Simulation summary

crystal, symmetry, theory, result
SnBr2, Pnma, r²SCAN+rVV10, Sn-projected mean phonon frequency 79 cm^-1; Br-projected mean phonon frequency 93 cm^-1
Cr3AgO8, C2/m, r²SCAN+U, Ag-projected mean phonon frequency 92 cm^-1; Cr-projected mean phonon frequency 393 cm^-1; O-projected mean phonon frequency 444 cm^-1
Ba7IrB6O18, R-3, r²SCAN, Ba-projected mean phonon frequency 100 cm^-1; Ir-projected mean phonon frequency 183 cm^-1; B-projected mean phonon frequency 874 cm^-1; O-projected mean phonon frequency 454 cm^-1
PtCaGeO6, P-31c, r²SCAN, Ca-projected mean phonon frequency 198 cm^-1; Pt-projected mean phonon frequency 202 cm^-1; Ge-projected mean phonon frequency 243 cm^-1; O-projected mean phonon frequency 457 cm^-1
BaNaBO3, C2/m, r²SCAN, Na-projected mean phonon frequency 199 cm^-1; Ba-projected mean phonon frequency 106 cm^-1; B-projected mean phonon frequency 894 cm^-1; O-projected mean phonon frequency 429 cm^-1
monoclinic YK3F6, -, r²SCAN, K-projected mean phonon frequency 130 cm^-1; Y-projected mean phonon frequency 196 cm^-1; F-projected mean phonon frequency 225 cm^-1
ordered TiGe1.5Si0.5, C2221, r²SCAN, Ti-projected mean phonon frequency 246 cm^-1; Ge-projected mean phonon frequency 164 cm^-1; Si-projected mean phonon frequency 257 cm^-1
Gd2OSe2, Pnma, r²SCAN, Gd-projected mean phonon frequency 114 cm^-1; O-projected mean phonon frequency 387 cm^-1; Se-projected mean phonon frequency 137 cm^-1
In2Cr3F8, P-1, r²SCAN+U+rVV10, In-projected mean phonon frequency 77 cm^-1; Cr-projected mean phonon frequency 243 cm^-1; F-projected mean phonon frequency 270 cm^-1
Re2GdBa3O9, P63/mmc, r²SCAN, average phonon wavenumber 268 cm^-1; Debye temperature from the mean phonon frequency 514 K; widest phononic band gap 133 cm^-1; ZPE 49.9 meV/atom; specific heat cv at 298 K 0.290 J/(g K)
SrCrP2O7, P21/c, r²SCAN+U, Sr-projected mean phonon frequency 126 cm^-1; Cr-projected mean phonon frequency 233 cm^-1; P-projected mean phonon frequency 642 cm^-1; O-projected mean phonon frequency 516 cm^-1
HfCu4S4, I-42m, r²SCAN, Cu-projected mean phonon frequency 111 cm^-1; Hf-projected mean phonon frequency 149 cm^-1; S-projected mean phonon frequency 259 cm^-1
ordered Ga0.5Al0.5P, P-4m2, r²SCAN, Ga-projected mean phonon frequency 177 cm^-1; Al-projected mean phonon frequency 316 cm^-1; P-projected mean phonon frequency 313 cm^-1
Pt5ZnP, P4/mmm, r²SCAN, Pt-projected mean phonon frequency 115 cm^-1; Zn-projected mean phonon frequency 131 cm^-1; P-projected mean phonon frequency 296 cm^-1
GaFe8Zn3O16, Pm, r²SCAN+U, Zn-projected mean phonon frequency 183 cm^-1; Fe-projected mean phonon frequency 242 cm^-1; Ga-projected mean phonon frequency 238 cm^-1; O-projected mean phonon frequency 441 cm^-1
PdNi7Si8, P-1, r²SCAN, Ni-projected mean phonon frequency 207 cm^-1; Pd-projected mean phonon frequency 164 cm^-1; Si-projected mean phonon frequency 307 cm^-1
IrPtCaO6, P-31c, r²SCAN, Ca-projected mean phonon frequency 197 cm^-1; Pt-projected mean phonon frequency 192 cm^-1; Ir-projected mean phonon frequency 198 cm^-1; O-projected mean phonon frequency 467 cm^-1
CrBa2S3, Pnma, r²SCAN+rVV10, Ba-projected mean phonon frequency 88 cm^-1; Cr-projected mean phonon frequency 179 cm^-1; S-projected mean phonon frequency 194 cm^-1
Fe2Fr3Cl9, P63/mmc, r²SCAN+U+rVV10, Fr-projected mean phonon frequency 45 cm^-1; Fe-projected mean phonon frequency 189 cm^-1; Cl-projected mean phonon frequency 162 cm^-1
Ge3SeS2, P21/m, r²SCAN+rVV10, Ge-projected mean phonon frequency 126 cm^-1; Se-projected mean phonon frequency 136 cm^-1; S-projected mean phonon frequency 214 cm^-1
CoCaBaN2, C2/m, r²SCAN, Ba-projected mean phonon frequency 98 cm^-1; Ca-projected mean phonon frequency 206 cm^-1; Co-projected mean phonon frequency 215 cm^-1; N-projected mean phonon frequency 396 cm^-1
SnIn2TeO8, Cmmm, r²SCAN, In-projected mean phonon frequency 179 cm^-1; Sn-projected mean phonon frequency 201 cm^-1; Te-projected mean phonon frequency 257 cm^-1; O-projected mean phonon frequency 458 cm^-1
MoZn3N4, Pmn21, r²SCAN, Zn-projected mean phonon frequency 173 cm^-1; Mo-projected mean phonon frequency 279 cm^-1; N-projected mean phonon frequency 536 cm^-1
SrCo2As2O8, R-3, r²SCAN+U, Sr-projected mean phonon frequency 78 cm^-1; Co-projected mean phonon frequency 213 cm^-1; As-projected mean phonon frequency 329 cm^-1; O-projected mean phonon frequency 453 cm^-1
InNiLa3S7, P63, r²SCAN, La-projected mean phonon frequency 104 cm^-1; Ni-projected mean phonon frequency 138 cm^-1; In-projected mean phonon frequency 131 cm^-1; S-projected mean phonon frequency 223 cm^-1
Al2Ta3C, P4132, r²SCAN, Ta-projected mean phonon frequency 145 cm^-1; Al-projected mean phonon frequency 301 cm^-1; C-projected mean phonon frequency 610 cm^-1
NiZrGe, Pnma, r²SCAN, average phonon wavenumber 184 cm^-1; Debye temperature from the mean phonon frequency 353 K; widest phononic band gap 0 cm^-1; ZPE 34.2 meV/atom; specific heat cv at 298 K 0.313 J/(g K)
Rb2B12H12, Fm-3, r²SCAN, Rb-projected mean phonon frequency 67 cm^-1; B-projected mean phonon frequency 721 cm^-1; H-projected mean phonon frequency 1379 cm^-1
FeMgF4, Cmmm, r²SCAN+U, Mg-projected mean phonon frequency 335 cm^-1; Fe-projected mean phonon frequency 222 cm^-1; F-projected mean phonon frequency 293 cm^-1
GePO4F, Pnma, r²SCAN, Ge-projected mean phonon frequency 293 cm^-1; P-projected mean phonon frequency 664 cm^-1; O-projected mean phonon frequency 548 cm^-1; F-projected mean phonon frequency 339 cm^-1
AlAsO4, I-4, r²SCAN, Al-projected mean phonon frequency 479 cm^-1; As-projected mean phonon frequency 340 cm^-1; O-projected mean phonon frequency 495 cm^-1
Sr5BaTe6, C2/m, r²SCAN+rVV10, Ba-projected mean phonon frequency 89 cm^-1; Sr-projected mean phonon frequency 104 cm^-1; Te-projected mean phonon frequency 88 cm^-1